Calculated properties

V2Pt3Pd (Cmmm)
functional: HSE
calculated band gap: 0.00 eV

W2TiMoTe8 (P3m1), Ta substituting for W (site 1 of 2), 1 in 6
functional: rVV10
density of electronic states g(E) within roughly 0.4 eV on either side of the Fermi level: 0.407 states/eV per atom

tetragonal NbPdZn2 (P4/mmm, No. 123)
functional: GGA-PBEsol
θ_D from the mean sound velocity: 283.4 K

tetragonal InPPt4 (P4/mmm, No. 123), neutral platinum vacancy, calculated in a cell of 24 atoms
functional: GGA-PBEsol
density of electronic states g(E) within roughly 0.4 eV on either side of the Fermi level: 0.340 states/eV per atom